DFT results

rVV10 run on MnPt2Al in Cmmm, +3% biaxial strain in the (010) plane (remark: not the ground state) finished: DOS within ~0.2 eV of EF = 0.558 states/eV per atom, ⟨vF⟩ = 4.271 10⁵ m/s, spin polarization around the Fermi energy = -7.76 %, largest local magnetic moment (spin contribution) = 3.842 Bohr magnetons, magnetocrystalline anisotropy energy (positive for an easy axis) = -0.461 meV/atom, MAE density (easy axis if positive) = -4.816 MJ/m³
DFT (PBEsol) run on TiIrCu4 in F-43m, no. 216, +2.4% biaxial strain in the (001) plane finished: DOS within ~0.2 eV of EF = 0.801 states/eV per atom, energy relative to the unstrained structure = 14.19 meV/atom, average in-plane normal stress (+ tensile, − compressive) = 7.386 GPa
AM05 run on RhNi2Cu2Al5 in P4mm finished: DOS within ~0.2 eV of EF = 0.349 states/eV per atom
DFT (r2SCAN) run on RhPtCuAl6 in P4mm finished: DOS within ~0.2 eV of EF = 0.410 states/eV per atom
hybrid DFT (HSE06) run on ordered Hf0.5Ti0.5Zr2Si2 in P4/m, no. 83, +2% biaxial strain in the (001) plane finished: DOS within ~0.2 eV of EF = 0.635 states/eV per atom, energy relative to the unstrained structure = 12.16 meV/atom, average in-plane normal stress (+ tensile, − compressive) = 5.055 GPa
DFT (r2SCAN) run on Fr2PdF5 in P4/mmm, +1% biaxial strain in the (001) plane finished: DOS within ~0.2 eV of EF = 0.072 states/eV per atom, energy relative to the unstrained structure = 0.039 meV/atom, average in-plane normal stress (+ tensile, − compressive) = 0.358 GPa
HSEsol run on ordered Sn0.6Ge0.4 in Cm, no. 8, +2.4% shear strain between [100] and [010] finished: DOS within ~0.2 eV of EF = 0.370 states/eV per atom
HSE12s+SOC run on Hf3MoCo2Ge3 in Amm2, no. 38 finished: DOS within ~0.2 eV of EF = 0.278 states/eV per atom
DFT (r2SCAN) run on Pt2PbGa2 in P63/mmc, no. 194 finished: DOS within ~0.2 eV of EF = 0.333 states/eV per atom
OFR2 run on V3NbAl2N2 in P3m1, no. 156 finished: DOS within ~0.2 eV of EF = 0.580 states/eV per atom
BLYP run on CuAg2In2 in P-3m1, no. 164 finished: DOS within ~0.2 eV of EF = 0.246 states/eV per atom
DFT (PBEsol) run on IrCo3CuAl3 in P4mm, no. 99 finished: DOS within ~0.2 eV of EF = 0.636 states/eV per atom, spin polarization around the Fermi energy = -40.83 %, largest local magnetic moment (spin contribution) = 1.669 Bohr magnetons
DFT (PBEsol) run on A15 Nb3Si, +1.6% uniaxial strain along [001] finished: DOS within ~0.2 eV of EF = 1.292 states/eV per atom, uniaxial stress (tension positive) = 3.731 GPa
DFT (PBEsol) run on La2NiCuSi4 in Amm2, no. 38, -2.4% biaxial strain in the (001) plane finished: DOS within ~0.2 eV of EF = 0.293 states/eV per atom, energy relative to the unstrained structure = 11.97 meV/atom, average in-plane normal stress (+ tensile, − compressive) = -4.536 GPa
DFT (r2SCAN) run on Ti4PtGa in I422, no. 97, +1.6% biaxial strain in the (110) plane finished: DOS within ~0.2 eV of EF = 1.223 states/eV per atom, energy relative to the unstrained structure = 2.484 meV/atom, average in-plane normal stress (+ tensile, − compressive) = 1.624 GPa
OFR2 run on MnCo7 in Fm-3m, no. 225, at 3 GPa finished: DOS within ~0.2 eV of EF = 1.164 states/eV per atom, spin polarization around the Fermi energy = -24.17 %, largest local magnetic moment (spin contribution) = 2.556 Bohr magnetons
DFT (r2SCAN) run on Mn7Fe in I4/mmm, no. 139 finished: DOS within ~0.2 eV of EF = 0.877 states/eV per atom, spin polarization around the Fermi energy = -3.99 %, largest local magnetic moment (spin contribution) = 2.504 Bohr magnetons
MS1 run on UFe2P2 in P4/nmm, no. 129, +1.5% biaxial strain in the (001) plane, other dimensions held finished: DOS within ~0.2 eV of EF = 0.861 states/eV per atom, spin polarization around the Fermi energy = 50.22 %, largest local magnetic moment (spin contribution) = 0.345 Bohr magnetons
DFT (PBEsol) run on BaLaPt in P4/nmm, on the lattice of BaCaPt (remark: doubtful) finished: DOS within ~0.2 eV of EF = 1.072 states/eV per atom
OFR2 run on V3RhPt4 in Amm2, no. 38, at 4 GPa finished: DOS within ~0.2 eV of EF = 1.010 states/eV per atom
rev-vdW-DF2 run on ordered TiS1.5Se0.5 in P3m1, no. 156 finished: DOS within ~0.2 eV of EF = 0.542 states/eV per atom
DFT (r2SCAN) run on WIr2Co in I4/mmm, no. 139 finished: DOS within ~0.2 eV of EF = 0.443 states/eV per atom, ⟨vF⟩ = 5.457 10⁵ m/s, spin polarization around the Fermi energy = -4.15 %, largest local magnetic moment (spin contribution) = 1.767 Bohr magnetons, relative energy E_rel (reference: Cmcm structure) = -32.02 meV/atom
AM05 run on Rh2CoSe6 in C2/m, no. 12 finished: DOS within ~0.2 eV of EF = 0.298 states/eV per atom
HSEsol run on Sr6ZnAl in Cmmm, no. 65 finished: DOS within ~0.2 eV of EF = 0.558 states/eV per atom